Simulation summary

Q: What does EAM (force field) give for TiCu₉ (space group C2/m, no. 12)?
A: The volume per atom is 12.4 Å^3/atom.

Q: What does GGA-PBEsol give for GaAlAsSb (space group Pmc21)?
A: The volume per atom is 25.8 Å^3/atom.

Q: What does r²SCAN give for Fe₃CoB₄ (space group Cm, no. 8) (remark: doubtful: it relaxed to a cell whose proportions differ from the given one's by over 8%)?
A: The volume per atom is 8.0 Å^3/atom.

Task: estimate the r2SCAN+SOC result for RhPt (space group I4₁/amd, no. 141).
Answer: volume per atom 14.5 Å^3/atom